With HSE06, we obtain for the (100) surface of SrAgZnSi2 (I-4m2) (8.5 Å film) (remark: doubtful: it includes the strain energy of another functional's geometry) a surface energy of 1.01 J m⁻².
Calculations on Sc₂Se(1 0 0) (Pnma) (10.8 Å thick layer) with r2SCAN yield a surface energy of 0.91 J m⁻².
Calculations on ordered Ga₀.₄Al₀.₆As₀.₆Sb₀.₄(1 0 0) (Imm2) (4.1 Å thick layer) with HSE06 yield a surface energy of 0.53 J m⁻².
Calculations on Ag₄Al₅(1 0 0) (I4/mmm) (4.3 Å thick layer) with r2SCAN yield a surface energy of 0.93 J m⁻².
Calculations on Rh₃Sn₄(1 0 0) (C2/m) (18.8 Å thick layer) with r²SCAN+rVV10 (remark: doubtful: it includes the strain energy of another functional's geometry) yield a surface energy of 1.79 J m⁻².
With r2SCAN, we obtain for NbMo₃(0001) (R3̄m) (3.7 Å thick layer) a surface energy of 2.97 J m⁻².
Calculations on the (10-10) surface of MnIr3Al2 (P-3m1) (3.7 Å film) with r²SCAN+SOC (remark: doubtful: it includes the strain energy of another functional's geometry) yield a surface energy of 2.68 J m⁻².
Calculations on BaPtNiAl₅(1 0 0) (Imm2) (4.1 Å thick layer) with PBEsol yield a surface energy of 1.29 J m⁻².
With SCC-DFTB (tight binding), we obtain for hcp Ag(101̄1) (P6₃/mmc) (4.4 Å thick layer) a surface energy of 1.12 J m⁻². In experiments on Ag (Fm-3m), the mean surface energy is 1.12 J/m² (solid at melting point).
Calculations on MgZrRh(1 0 0) (P4/nmm) (6.5 Å thick layer) with PET-OMAD-S (machine-learned potential) yield a surface energy of 1.59 J m⁻².
With PBEsol+D3(BJ), we obtain for Cu₂CdGeSSe₃(0 1 0) (Cm) (16.0 Å thick layer) (remark: doubtful: it includes the strain energy of another functional's geometry) a surface energy of 0.84 J m⁻².
Calculations on NiSe(1 0 1) (P4₂/mnm) (9.3 Å thick layer) with MS0 (remark: doubtful: it includes the strain energy of another functional's geometry) yield a surface energy of 0.54 J m⁻².